Compound & Space group & Theory & Result \\
\hline
C$_{13}$H$_{17}$NO$_3$ & #2 & r2SCAN+rVV10 & EFG tensor eigenvalue V$_{zz}$ for N -3.79 ×10²¹ V/m²; η$_Q$(N) 0.86; unsigned quadrupole coupling constant (QCC) of N 1.87 MHz; position of the highest-frequency peak in the nitrogen NQR spectrum 1.81 MHz \\
Ag1 Li2 P1 S4 & #31 & r²SCAN & EFG tensor eigenvalue V$_{zz}$ for P 0.173 ×10²¹ V/m²; η$_Q$(P) 0.39 \\
Cl8 Mn3 Sn1 & #166 & r2SCAN+U+rVV10 & EFG tensor eigenvalue V$_{zz}$ for Mn 1.85 ×10²¹ V/m²; η$_Q$(Mn) 0.69; unsigned quadrupole coupling constant (QCC) of Mn 14.8 MHz; position of the highest-frequency peak in the manganese NQR spectrum 4.11 MHz; EFG tensor eigenvalue V$_{zz}$ for Sn 4.02 ×10²¹ V/m²; η$_Q$(Sn) 0.00 \\
C9H11CdClN6O & P-1 & r2SCAN+rVV10 & EFG tensor eigenvalue V$_{zz}$ for Cd 5.78 ×10²¹ V/m²; η$_Q$(Cd) 0.66; EFG tensor eigenvalue V$_{zz}$ for O -12.3 ×10²¹ V/m²; η$_Q$(O) 0.65; unsigned quadrupole coupling constant (QCC) of O 7.58 MHz; position of the highest-frequency peak in the oxygen NQR spectrum 2.13 MHz \\
Ag1 Cl3 Rb2 & #62 & r2SCAN+rVV10 & EFG tensor eigenvalue V$_{zz}$ for Ag -0.47 ×10²¹ V/m²; η$_Q$(Ag) 0.54 \\
In6 Pt1 Sr2 & #164 & r²SCAN & EFG tensor eigenvalue V$_{zz}$ for Sr 1.80 ×10²¹ V/m²; η$_Q$(Sr) 0.00; unsigned quadrupole coupling constant (QCC) of Sr 13.3 MHz; position of the highest-frequency peak in the strontium NQR spectrum 2.21 MHz; EFG tensor eigenvalue V$_{zz}$ for In -7.77 ×10²¹ V/m²; η$_Q$(In) 0.30 \\
Rb3Ca2NpS6 & C2/m & r2SCAN+rVV10 & EFG tensor eigenvalue V$_{zz}$ for Ca 1.05 ×10²¹ V/m²; η$_Q$(Ca) 0.16; unsigned quadrupole coupling constant (QCC) of Ca 1.03 MHz; position of the highest-frequency peak in the calcium NQR spectrum 0.221 MHz \\
SrCo2Al9 & P6/mmm & r²SCAN & EFG tensor eigenvalue V$_{zz}$ for Sr -1.66 ×10²¹ V/m²; η$_Q$(Sr) 0.00; unsigned quadrupole coupling constant (QCC) of Sr 12.2 MHz; position of the highest-frequency peak in the strontium NQR spectrum 2.04 MHz; EFG tensor eigenvalue V$_{zz}$ for Co -2.72 ×10²¹ V/m²; η$_Q$(Co) 0.00 \\